Calculated properties

## In6GaSn2 [P-3m1]
r2SCAN meta-GGA results
density: 6.96 g/cm³

## Ta<sub>2</sub>MnRu<sub>5</sub>B<sub>2</sub> (tantalum manganese ruthenium boride) [P4/mbm, tetragonal]
r2SCAN meta-GGA results
nearest neighbours (Ru–B): 2.16 Å
nearest neighbours (Mn–Ru): 2.57 Å
nearest neighbours (Ta–B): 2.59 Å

## Sr<sub>2</sub>ZnO<sub>2</sub>IBr [I4mm, tetragonal]
r2SCAN+rVV10 results
electron mass (in the ab plane): 0.35 m_e
electron mass (along c): 0.66 m_e

## Na<sub>4</sub>FeIn<sub>3</sub>O<sub>8</sub> (sodium iron indium oxide) [R-3m, rhombohedral]
r2SCAN+U results
distance to the next valence band of its spin: 0.06 eV